Calculations on the reaction MoH2Cp2* + H* → MoHCp2* + H2* on Mo(110) precovered with 4.6 H per nm² (simulation cell of 1.75 nm² in the surface plane) with optB88-vdW//rev-vdW-DF2 (remark: the same calculation in rev-vdW-DF2 missed its lab check on clean surfaces' barriers; only an estimate, as no saddle converged; the clean surface's value is doubtful; the clean surface's cell may differ in width) yield an energy of the transition state less that on the clean surface, both relative to the gas of -0.72 eV.
With r2SCAN-D4//PBE0-D3(BJ), we obtain for the gas-phase reaction Te(NEt2)2 → Te(NHEt)(NEt2) + C2H4 (remark: not checked against measurements) an activation enthalpy at 298 K (one step) of 233.3 kJ/mol.